Simulation summary

According to DFT (r2SCAN), SnW$_{2}$O$_{8}$ (P2/c) has an energy of formation of -2.1 eV/atom.

According to r²SCAN+U, Li4CuWO6 (C2) has a mean Bader charge (Li) of 0.90 e, a mean Bader charge (Cu) of 1.21 e, a mean Bader charge (W) of 3.17 e and a mean Bader charge (O) of -1.33 e.